Simulation summary

When the band of the O-H stretch of hydrogen-bonded OH bonded to Si (mixed with the O-H stretch of weakly hydrogen-bonded OH bonded to Hf and Si; one mode per cell) at the reacting site after the step O-HfCl3* + Me2NNH2 → O-HfCl2(NHNMe2)* + HCl (earlier: HfCl4 binds at O-H and loses Cl as HCl) on α-cristobalite SiO2(101) with a single-silanol density of 4.9 nm⁻² (1.6 nm² supercell) is calculated with rev-vdW-DF2 (remark: not checked against measurements; the product may have lower forms), the IR band intensity per simulation cell (electric field along the surface normal) is 180 km/mol.
When the band of the bend of SiH bonded to three Si (2 modes per cell) at the reacting site after the step Si-H* + MoO2Cl2 → Si-MoO2Cl* + HCl on Si(100)-(2×1), with one H on each dimer atom (1.2 nm² cell) is calculated with DFT-PBEsol (remark: not checked against measurements; another conformer than in r2SCAN+rVV10; the product may have lower forms), the IR band intensity per simulation cell (electric field along the surface normal) is 0.2 km/mol.